First-principles data

Crystal	Space group	Functional	Result
farringtonite-type Co3(PO4)2	P21/c	r2SCAN+U	elastic constant (C44) 40.6 GPa; elastic constant (C55) 31.0 GPa; elastic constant (C66) 32.4 GPa; elastic constant (C15) -5.9 GPa; elastic constant (C25) 1.4 GPa; elastic constant (C35) -14.8 GPa
lithium trihydrogen selenite	Pc, no. 7	r2SCAN	elastic constant (C11) 64.2 GPa; elastic constant (C12) 12.1 GPa; elastic constant (C13) 11.9 GPa; elastic constant (C22) 44.8 GPa; elastic constant (C23) 23.5 GPa; elastic constant (C33) 66.2 GPa